Calculated properties

We ran r2SCAN molecular dynamics on a recoil event initiated on the tungsten sublattice of tungsten(IV) selenide (2H stacking, CN = 6 (Se), 150-atom cell, 0 K, cell parameters from r2SCAN+rVV10, launched in the [-1 0.5 0.5 0.29] direction, 24° off the nearest bond, miss distance 1.0 Å from the Se atom 2.3 Å in front) and found that its maximum PKA displacement at a recoil energy of 6.91 eV is 0.86 Å, its maximum PKA displacement at a recoil energy of 9.95 eV is 1.11 Å, its maximum PKA displacement at a recoil energy of 14.3 eV is 1.82 Å, its maximum PKA displacement at a recoil energy of 17.2 eV is 2.03 Å, its maximum PKA displacement at a recoil energy of 20.6 eV is 2.46 Å and its maximum PKA displacement at a recoil energy of 24.8 eV is 3.22 Å.
When Sn_In with added F near the a-HfO2/a-In2O3 interface (depth in a-In2O3 = 6.6 Å, relative to interface 1) is calculated with r²SCAN (remark: one site in one model; includes a wider rearrangement of the stack; not checked against measurements), the binding energy E_b referenced to an isolated F atom, positive for a bound state, for the Fermi level at the conduction band minimum of amorphous In2O3 is 2.81 eV.
We ran r²SCAN on a La–Cl defect pair (LaAl–ClO) in alpha-aluminum(III) oxide (charge +1, atom: O with 4 Al at 1.89 to 2.13 Å and 1 La at 2.68 Å, 2.7 Å from the defect) and found that its ground-state q_Bader(O) is -1.66 e and its Bader charge difference Δq of O (defective minus pristine crystal) is 0.01 e.
When the reaction Al(CH3CH(CH2)CH3)2* + TiI4* → Al(CH3CH(CH2)CH3)2I* + TiI3* on Al-terminated Al3Ti(110) is calculated with harmonic transition-state theory on rev-vdW-DF2 (remark: this method missed its lab check on barriers), the log10 of the forward reaction rate per site in s⁻¹ at unit coverages and 200 °C is 5.4, the log10 of the forward reaction rate per site in s⁻¹ at unit coverages and 300 °C is 6.6, the log10 of the forward reaction rate per site in s⁻¹ at unit coverages and 400 °C is 7.4 and the base-10 logarithm of the per-site reverse rate constant in s⁻¹ at 300 °C and unit coverages is 7.3.
When an N atom (bonded to 2 C and Si, and to Cu of the surface) of intact adsorbed SiH2(NEt2)2 on bare Cu(111) (coverage 0.67 per nm²) is calculated with RPBE ΔSCF on r2SCAN+rVV10 geometries (remark: not checked against measurements), the core-level N 1s binding-energy shift (relative to N bonded to 2 C and Si in gaseous SiH2(NEt2)2, after adding the adsorbate-free surface's work function) is -0.20 eV.
We ran r2SCAN+rVV10 on the reaction O-H* + TiCp2Me2 → O-Ti(C5H5)2Me* + CH4 (first ligand exchange) on hydroxylated anatase TiO2(001) with 4.7 terminal OH/nm² (1.28 nm² supercell) and found that its Ti-O bond length of the newly formed bond in the product is 1.98 Å.
We ran r²SCAN on a H–Al defect pair (H_i–Al_Ge) in alpha-quartz germanium(IV) oxide (P3121) (charge 0, C1 symmetry, atom: the defect's Al, with 4 O as neighbours) and found that its ω_E (stiffest axis, all other atoms clamped) is 607 1/cm, its Einstein wavenumber along the intermediate principal axis (all other atoms fixed) is 581 1/cm and its single-atom vibrational frequency in the softest direction with all other atoms frozen is 398 1/cm.
We ran r²SCAN on Au_Si at the 60° perfect dislocation in cubic elemental silicon (Fd-3m) (Burgers vector 1/2⟨110⟩, line along ⟨110⟩, glide plane (111), core structure: glide set, with a 5/7 ring and its core atoms paired along the line, one defect per 15.4 Å of line) (remark: not checked against measurements) and found that its +1/0 charge-state transition energy in the bulk crystal, away from the dislocation, referenced to the bulk valence band edge is 0.14 eV and its 0/-1 charge-state transition energy in the bulk crystal, away from the dislocation, referenced to the bulk valence band edge is 0.50 eV.
When a Ga–C defect pair (GaHf–CO) in ordered Hf0.5Zr0.5O2 (Pc) (chemically ordered alloy, most stable configuration at every charge state) is calculated with r²SCAN (remark: not checked against measurements), the lowest eigenvalue of the elastic dipole tensor in charge state -3, with the Fermi level at the VBM (positive for lattice expansion) is 4.6 eV, the intermediate principal value of the force dipole tensor (elastic dipole, positive for dilation of the crystal) in the -3 charge state, E_F at the valence band top is 16.1 eV and the largest principal value of the elastic dipole tensor in charge state -3 with the Fermi level at the VBM (positive for lattice expansion) is 20.9 eV.
When the reaction Ir(cod)(Cp)* → Ir(cyclo[CCH2CH2CHCHCH2CH2CH])(Cp)* + H* on Ir(111) precovered with 1.2 (Cp) per nm² (1.61 nm² cell, cod: 1,5-cyclooctadiene) is calculated with optB88-vdW//rev-vdW-DF2 (remark: the same calculation in rev-vdW-DF2 missed its lab check on clean surfaces' barriers), the activation energy (E_a) relative to the adsorbed reactant state is 0.81 eV.
When Pd3Be (Cmcm) is calculated with r2SCAN + Boltzmann transport (remark: this method missed its lab check), the a-axis electron mean free path at 295 K, ρλ/ρ_ph is 25.8 nm, the electron mean free path λ along b at 295 K, from the ρλ product and the phonon-limited resistivity is 22.5 nm, the electron mean free path λ along c at 295 K, from the ρλ product and the phonon-limited resistivity is 19.4 nm, the electron mean free path along [100], weighted by contribution to the current, at 295 K is 27.3 nm, the λ_e along b (current-weighted, T = 295 K) is 23.5 nm and the electron mean free path along [001], weighted by contribution to the current, at 295 K is 20.5 nm.
When gaseous PtHMe(cod) (name: (1,5-cyclooctadiene)hydrido(methyl)platinum) is calculated with binary-encounter-Bethe (BEB) theory on Hartree-Fock orbitals with an ωB97M-V threshold (remark: not checked against measurements), the total ionisation cross section σ_ion for 50 eV electrons is 26.7 Å², the total ionisation cross section σ_ion for 70 eV electrons is 28.3 Å², the total ionisation cross section σ_ion for 100 eV electrons is 27.6 Å², the total ionisation cross section σ_ion for 200 eV electrons is 22.0 Å², the total ionisation cross section σ_ion for 500 eV electrons is 13.0 Å² and the total ionisation cross section σ_ion for 1000 eV electrons is 7.87 Å².